Formula	Space group	Case	Functional	Remark	Result
β-Si$_3$N$_4$(0001) passivated by 6.0 NH$_2$ and 6.0 NH per nm²	-	etch step (*N)2(*NH)Si(NH2) + HCl(g) → (*N)2(*NH)SiCl + NH3(g) (HCl replacing NH2), periodic surface cell, 1.50 nm² in area	transition-state theory on RPBE//r2SCAN+rVV10	r2SCAN+rVV10 missed its lab check on barriers; a higher saddle may lie on the way; the saddle covers only a later part of the step; this method's largest rise lies between other states	log10 of the rate constant of crossing the barrier in s⁻¹ (from the adsorbed state, 25 °C) -18.5; log10 of the rate constant of crossing the barrier in s⁻¹ (from the adsorbed state, 250 °C) -4.9; log10 of the rate constant of crossing the barrier in s⁻¹ (from the adsorbed state, 600 °C) 2.3
Hf$_{0.5}$Zr$_{0.5}$O$_2$ + 3.12 at.% Sr (cation basis), orthorhombic Pbca, antipolar, with 1.56% of O sites empty to balance the dopant charge	-	polar-phase (001) in-plane lattice, ε$_∥$ = -1%, this phase in its lowest-energy epitaxial orientation, single quasirandom Zr$_{16}$Hf$_{15}$SrO$_{63}$ supercell	r2SCAN+rVV10	-	mean Bader charge of Sr 1.59 e; mean Bader charge of Hf 2.72 e; mean Bader charge of Zr 2.69 e; mean Bader charge of O -1.36 e
hydroxylated ($\bar{1}$11)-oriented monoclinic HfO$_2$ surface with 2.3 × 10¹⁴ terminal and 2.3 × 10¹⁴ bridging OH per cm²	-	band of the Hf-F stretch of F bonded to Hf and Mo (3 modes per cell) at the reacting site after the step O-H* + MoF6 → O-MoF5* + HF, computational cell 1.3 nm² in area	GGA-PBEsol	not checked against measurements; other bonds also changed, which the equation doesn't show; the product may have lower forms; less sure, as it couples to atoms that were held	infrared intensity (per cell, field normal to the surface) 12 km/mol
In_n cluster (n = 5) adsorbed on a 1T-phase PtSe$_2$ monolayer	-	minimum-energy surface-parallel geometry	r2SCAN+rVV10	-	shortest In-In distance within the cluster 3.06 Å; shortest distance to a surface Se atom 2.79 Å; net Bader charge on the cluster 1.72 e; net Hirshfeld spin moment on the cluster 0.0 μB; adhesion energy against the free cluster frozen in this shape (positive if bound) 4.04 eV
amorphous In-Ga-Zn oxide (In:Ga:Zn = 1:1:2)	-	O atom (of a hydroxyl; neighbours Zn at 1.90 Å (which has 4 O), Zn at 2.03 Å (4 O), Zn at 2.19 Å (4 O); H at 1.001 Å; 1.0 Å from the defect) at interstitial H (charge -1; as a hydroxyl; nearest metals Zn at 2.4 Å, Zn at 2.5 Å, Zn at 2.6 Å, Zn at 2.7 Å and In at 2.8 Å)	LAK ΔSCF on r2SCAN geometries	a learned potential made the glass; it may ionize in a larger cell; metals trap two of the electrons, and in HSE06 such forms are almost never as stable as charge +1; without the cell's charged background, about 0.2 eV higher per unit of positive charge	core-level O 1s binding-energy shift (relative to its element's mean in the defect-free film) 0.52 eV
N_O substitutional defect near the SiO$_2$/GaN interface, polar-face model	-	amorphous SiO$_2$ on GaN(000$\bar{1}$) (N face), interface no. 2, 6.0 Å from the interface into the SiO$_2$, site with 2 Si nearest neighbours	HSE06 hybrid DFT	one site in one model	net spin moment (charge state -1) 0.00 μB; length of the N atom's shortest bond, to Si (charge state -1) 1.615 Å; intrinsic atomic orbital (IAO) charge of the N atom (charge state -1) -1.25 e
Rh(C2H4)2(acac) adsorbed on Rh(211) precovered with 7.3 CO per nm²	-	1.78 nm² cell, acac: acetylacetonate	rev-vdW-DF2	-	net Bader charge on the adsorbate 0.42 e; work function change on adsorption -1.32 eV; highest harmonic wavenumber of the adsorbate 3151 cm-1
rutile GeO$_2$	P4$_2$/mnm	(Al$_{\mathrm{Ge}}$ + Al$_{\mathrm{Ge}}$) complex, lowest-energy configuration for each charge state	DD-r2SCAN	the supercell may bias an open shell's anisotropy; not checked against measurements	lowest principal value of the elastic dipole (positive if it expands the crystal) (charge 0) -7.8 eV; middle principal value of the elastic dipole (positive if it expands the crystal) (charge 0) 2.3 eV; highest principal value of the elastic dipole (positive if it expands the crystal) (charge 0) 12.8 eV
4H-CSi	P6$_3$mc	(Mg$_{\mathrm{Si}}$ + B$_{\mathrm{C}}$) complex, 4H polytype, charge -2, spin 1/2, on the quasi-cubic site of C and the quasi-cubic site of Si, about C3v symmetry, nucleus: C with 3 Si at 1.81 to 1.82 Å and 1 Mg at 2.07 Å, 3.43 Å from the atom with the most spin, mean of 3 alike	PBEsol on HSE06 geometries	-	isotropic ¹³C hyperfine coupling a 10.0 MHz; axial ¹³C hyperfine coupling b (A∥ = a + 2b) 2.74 MHz; net spin on the atom (in its Voronoi cell) 0.028 electrons
adsorbed Al(CH$_3$)$_3$ on Al/Ru-terminated RuAl(110)	-	-	optB88-vdW//rev-vdW-DF2	the same calculation in rev-vdW-DF2 missed its lab check	adsorption energy (negative if bound) -1.77 eV; formation energy (against Al(s), CH4(g) and H2(g)) 0.05 eV
Al(N(CH$_3$)$_2$)Cl_ads → Al(N(CH$_3$)$_2$)_ads + Cl_ads on Ni$_2$Al$_3$(10$\bar{1}$1) (Al termination)	-	-	optB88-vdW//rev-vdW-DF2	this method puts whole depositions too far uphill	reaction energy (each species adsorbed separately) 0.03 eV
gas-phase formation of WO$_2$(OOH)Cl and HCl from WO$_2$Cl$_2$ and H$_2$O$_2$ by protonolysis	-	-	PW6B95-D3(BJ)//ωB97X-D3(BJ)	the same calculation in ωB97M-V missed its lab check on activation energies	activation enthalpy at 298 K (from separated reactants, singlet path) 40.2 kJ/mol